{"compound": "rhombohedral SnGeBi2S5", "space_group": "R3m, rhombohedral", "method": "rVV10", "C44 [GPa]": 11.62, "Poisson's ratio (Voigt–Reuss–Hill average)": 0.321}